compound & case & method & remark & result \\
\hline
a-Si$_3$N$_4$ with 4.3 NH$_2$/nm² and 4.3 NH/nm² & etch step (*N)2Si(OH)2 + H2O(g) → (*N)Si(OH)3 + *NH (H2O breaking the Si-N back bond; once the site has reacted with 1 H2O), central Si with r(Si–O) = 1.65, 1.66 Å and r(Si–N) = 1.74, 1.74 Å before reaction, scissile bond 1.74 Å, A$_{cell}$ = 1.16 nm² & r2SCAN+rVV10 & one patch of a glass that a learned potential made; one site of one small amorphous model; the surface is metastable, as it has a lower form & computed energy gap E$_g$ of the thin slab with its surface states prior to the reaction 3.73 eV \\
a-SiO$_2$ surface with an areal OH density of 4.1 × 10¹⁴ cm⁻² & reaction O-H* + O-Zr(OH)3* → (O)2Zr(OH)2* + H2O (condensation; following O-H* + ZrCl4 → O-ZrCl3* + HCl and then O-ZrCl3* + H2O → O-ZrCl2(OH)* + HCl and then O-ZrCl2(OH)* + H2O → O-ZrCl(OH)2* + HCl and then O-ZrCl(OH)2* + H2O → O-Zr(OH)3* + HCl; the grafted Zr is bonded to one O and one OH of the surface), slab area 1.45 nm² per cell & HSE06-D3(BJ)//r2SCAN+rVV10 & may be largely strain; one patch of a glass that a learned potential made & computed thin-slab band gap with surface states for the product surface after any gaseous product has desorbed 7.26 eV; E$_{HOMO}$ (slab, vs. vacuum, after reaction, any gas product removed) -8.69 eV; slab LUMO energy relative to vacuum after the reaction step (any gaseous product removed) -1.44 eV \\
Ge(100)-(2×1), with one H on each dimer atom & etch step (*Ge)2(*GeH)GeH + Br(g) → (*Ge)2(*GeH)Ge• + HBr(g) (Br• taking H), 1.28 nm² cell & HSE06-D3(BJ)//r2SCAN+rVV10 & its k-points omit Γ, so the gap may be too wide; the path is probably at a poor site & computed electronic band gap of the thin slab model at the end of the step, including surface states, with any evolved gas removed 1.09 eV; highest occupied eigenvalue of the reacted slab, referenced to the vacuum level, with no gas-phase products present -5.12 eV; lowest unoccupied energy level of the slab relative to vacuum after the reaction step and removal of any gaseous product -4.02 eV \\